PBEsol predicts that a cluster of 4 Ta atoms on Si(111) with each top Si atom bonded to one CH3 (minimum-energy configuration found, non-reacted with the surface) (remark: the same calculation in r2SCAN+rVV10 missed its lab check; may include a change of the surface itself; rests on an intact structure that is metastable against reacting with the surface) has a binding energy per atom against isolated adatoms (positive if bound) of 4.71 eV and an energy to detach one atom as an isolated adatom of 5.76 eV.

LAK on r²SCAN geometries predicts that an O atom (bonded to 2 In and 2 Ga; 3.55 Å from the defect) at an O vacancy (charge +2; the missing O was bonded to 1 In, 1 Ga and 2 Zn; nearest metals Zn at 2.6 Å, Zn at 2.9 Å, Ga at 3.1 Å, In at 3.1 Å and In at 3.4 Å) in amorphous In-Ga-Zn-O (In:Ga:Zn = 3:1:2) (remark: such values missed their lab check; a learned potential made the glass; includes a lasting rearrangement of the glass) has a quadrupole coupling C_Q of ¹⁷O of 3.25 MHz.

r²SCAN+rVV10 predicts that polar orthorhombic (Pca21) HfO2 with uncompensated vacancies on 1.56% of the O sites ((001) film at +2% biaxial strain, Hf32O63 cell, uniform polarization reversal with oxygen crossing the cation planes, through Pbcm) (remark: not checked against measurements) has a switching barrier of 156.8 meV per formula unit, an energy of the reversed state relative to the start, with the dopants left in place of -0.1 meV per formula unit and a spontaneous polarization (half the charge switched along c) of 69.7 μC/cm².

ωB97M-V//ωB97X-D3(BJ) gives the gas-phase ligand exchange WCl5 + SiH2I2 → WCl4I + SiH2ClI (remark: not checked against measurements; strong spin-orbit coupling is left out) an activation enthalpy at 298 K (from separated reactants, doublet path) of 52.6 kJ/mol.

rev-vdW-DF2 predicts that Al–I scission in adsorbed [MeC(NMe)2]AlI yielding surface-bound [MeC(NMe)2]Al and I fragments on Al/Ni-terminated NiAl(110) (Me-amd: N,N'-dimethylacetamidinate) (remark: the saddle has no imaginary mode on a rigid slab) has a Al-I distance in the transition state (breaking bond) of 3.26 Å, a net Bader charge on the adsorbate in the transition state of 0.38 e and a zero-point correction to the forward barrier of -0.02 eV.

r²SCAN with semicore states predicts that a Ga atom (bonded to 4 O at 1.81 to 1.87 Å) in amorphous In-Ga-Zn-O (In:Ga:Zn = 2:1:1) (no defects, quench #6) (remark: such values missed their lab check; a learned potential made the glass; the sign means little, as η is near 1) has a quadrupole coupling C_Q of ⁷¹Ga of -13.4 MHz.

CCSD(T)//ωB97X-D3(BJ) predicts that the gas-phase dissociative ionization e⁻ + PO(OMe) → P(OMe) + O⁺ + 2 e⁻ (remark: not checked against measurements) has a thermochemical threshold energy at 0 K of 20.62 eV.

rev-vdW-DF2 predicts that adsorbed CHOH on Si-terminated NbSi2(10-12) (remark: the surface itself rearranges) has a net Bader charge on the adsorbate of -1.09 e, a work function change on adsorption (one adsorbate per 1.53 nm²) of -0.16 eV and a highest harmonic wavenumber of the adsorbate of 3154 cm-1.

rev-vdW-DF2 predicts that an Sn cluster (n = 4) deposited on α-cristobalite SiO2(101) with 4.9 Q³ (single) silanols per nm² (no reaction with the surface) (remark: the same calculation in r2SCAN+rVV10 missed its lab check) has an energy of the heaped or upright form less the flat-lying form of 0.03 eV.

a mean-field microkinetic model on r²SCAN+rVV10//rev-vdW-DF2 (worse than guessing on published processes) gives thermal ALD of IrAl on Al/Ir-terminated IrAl(110) from IrCl(CO)3, then Al(CH3)2Cl, then H2 (doses: 10 Pa for 2 s then 100 Pa for 10 s then 100 Pa for 10 s, with 5 s purges) (remark: this model missed its lab check; growth from the precursor alone may be false; the model has no sink for the precursor's carbon, so any that stays limits growth; saturation is unsure, as dense layers rebuild the surface; self-limited growth, off the film's composition) a net Al growth per cycle (200 °C) of 4.2 atoms/nm² and a net Ir growth per cycle (200 °C) of 23 atoms/nm².

PBE0-D3(BJ)//ωB97X-D3(BJ) gives the gas-phase dissociative electron attachment e⁻ + Si2HCl5 → SiCl3SiHCl⁻ + Cl (parent molecule: pentachlorodisilane) (remark: not checked against measurements) a thermochemical threshold energy at 0 K of 1.71 eV.

rev-vdW-DF2 gives CH3 adsorbed on Al-terminated θ-CuAl2(001) precovered with 21.9 Cu per nm² (1.46 nm² cell) (remark: the surface itself rearranges; the layer rearranges into a lower form than its reference; the layer has a lower arrangement that the search missed; the layer is metastable) a net Bader charge on the adsorbate of -0.33 e, a work function change on adsorption of -0.05 eV and a highest harmonic wavenumber of the adsorbate of 2930 cm-1.

HSE06 ΔSCF predicts that an O atom (bonded to 2 Si at 1.66 to 1.69 Å with an angle of 137°; 1.7 Å from the defect's centre; 1.3 Å into the Si from the interface) at a Si dangling bond (backed by two O and one Si) (charge +1; at the interface) in a stack of model structure 2 for the SiO2-on-Si(001) system (remark: atoms' shifts narrowly missed their lab check; one small model of the interface; the defect has rebonded away from its first site; includes this model's interface dipole) has a core-level O 1s binding-energy shift (relative to the mean line inside the amorphous SiO2 without the defect) of -0.80 eV.

r2SCAN gives an O atom (bonded to 1 In, 1 Ga and 1 Zn; to 2 In, 1 Ga and 1 Zn without the defect; 1.97 Å from the defect) at an O vacancy (charge +2; the missing O was bonded to 1 In, 1 Ga and 2 Zn; nearest metals Zn at 1.9 Å, Ga at 2.4 Å, Zn at 2.5 Å, In at 2.6 Å and Ga at 3.4 Å) in amorphous InGaZnO4 (remark: not checked against measurements; a learned potential made the glass; includes a lasting rearrangement of the glass; without the cell's charged background, about 0.2 eV higher per unit of positive charge; with the core hole its sign may differ) an initial-state O 1s binding-energy shift (relative to its element's mean in the defect-free film) of 0.30 eV and an initial-state O 1s binding-energy shift (relative to the same atom without the defect) of -0.47 eV.

r²SCAN on r²SCAN+rVV10 geometries gives a free-standing (110) slab of monoclinic (P21/c) HfO2 with 8 cation layers (surface loading of 2 H2O for every 38 Å² of each face) (remark: not checked against measurements) an energy relative to the bulk monoclinic (P21/c) phase and free H2O at 0 K of 54.8 meV per cation.

PBEsol ΔSCF on r²SCAN geometries predicts that substitutional indium in C (#227) (charge -1, atom: C with 3 C at 1.49 Å and 1 In at 1.90 Å, 1.9 Å from the defect) (remark: such values missed their lab check) has a core-level C 1s binding-energy shift (relative to the perfect crystal) of -2.90 eV.

HSE06 predicts that interstitial H near the Si(001)/Si4O5N2 interface (within amorphous Si4O5N2, 0.5 Å off interface 1, attached to 1 Si in charge state q = +1, to 1 Si in charge state q = -1) (remark: one site in one model; one charge is only metastable; includes a wider rearrangement of the stack; a lower state of another sort isn't counted; the H stays a proton, with its electrons on the stack's own atoms; not converged with the cell's size; this method missed its lab check; includes rebonding) has a mass-weighted displacement ΔQ between the charge states (0/-1) of 12.7 amu^½ Å.

HSE06 gives a nitrogen-for-oxygen substitution paired with an oxygen monovacancy in rutile SnO2 (charge +2, spin 1/2, about C2v symmetry, nucleus: O with 3 Sn at 2.06 to 2.08 Å, 2.99 Å from the atom with the most spin, mean of 4 alike) an isotropic ¹⁷O hyperfine coupling a of -0.09 MHz, an axial ¹⁷O hyperfine coupling b (A∥ = a + 2b) of -1.34 MHz, a quadrupole coupling eQVzz/h of ¹⁷O of 6.34 MHz, a field-gradient asymmetry η of 0.06, a net spin on the atom (in its Voronoi cell) of 0.005 electrons and a net p spin on the atom (in its PAW sphere) of 0.004 electrons.

optB88-vdW//rev-vdW-DF2 gives adsorbed MoCl4 on Si-terminated Mo3Si(110) (remark: the same calculation in rev-vdW-DF2 missed its lab check on binding energies) a harmonic free energy of adsorption at 10 Pa (200 °C) of -1.73 eV, a harmonic free energy of adsorption at 10 Pa (300 °C) of -1.44 eV and a harmonic free energy of adsorption at 10 Pa (400 °C) of -1.15 eV.

ωB97M-V//r²SCAN+rVV10 predicts that the reaction Sn(CH3)2* + F* + Al(CH3)3(g) → Sn(CH3)3* + AlF(CH3)2(g) at a top Sn atom (originally bonded to 6 F) on (001) surface of SnF4 (lateral cell area of 1.65 nm²) (remark: not checked against measurements; a state may be metastable) has a reaction energy of the ligand's uptake of -0.40 eV.

r²SCAN+rVV10 predicts that initially bare wurtzite-structure ZnO(10-10) in which each of 3.0 O per nm² has been replaced by 2 F (lateral cell area of 1.34 nm²) has a shift of the vacuum level from the unmodified surface (against the potential deep in the slab) of 0.88 eV.

rev-vdW-DF2 gives Al(C2H5)2Cl on the mixed aluminum/scandium-terminated Al3Sc (111) surface (remark: this method missed its lab check on binding energies) a harmonic free energy of adsorption at 10 Pa (200 °C) of -0.35 eV, a harmonic free energy of adsorption at 10 Pa (300 °C) of -0.08 eV and a harmonic free energy of adsorption at 10 Pa (400 °C) of 0.20 eV.

rev-vdW-DF2//r²SCAN+rVV10 gives the reaction nPrCOOH → C4H7O* + O* + H* (in which further bonds part too; nPrCOOH = butanoic acid) on W(110) (clean surface) (lateral cell area: 1.13 nm²) (remark: r2SCAN+rVV10 missed its lab check on barriers; the adsorbed molecule has a nearly broken bond) an activation barrier (from the adsorbed state) of 0.60 eV.

r²SCAN-D4//ωB97X-D3(BJ) gives the appearance of Br⁺ from gaseous RuCl2Br2 under electron impact (co-products: RuCl2Br + 2 e⁻) (remark: not checked against measurements) a thermochemical threshold energy at 0 K of 13.96 eV.